Simulation summary

crystal & space group & case & functional & result \\
\hline
La3Co3Bi & P63/m & (0001) surface, 8.5 Å film & PBEsol & density of states within about 0.2 eV of the Fermi level 0.816 states/eV per atom; largest spin moment on one atom 0.000 μB \\
(11$\bar{2}$0) Mg$_2$ScPd$_2$ surface & P$\bar{3}$m1 & 9.0 Å film & r2SCAN & density of states within about 0.2 eV of the Fermi level 0.553 states/eV per atom \\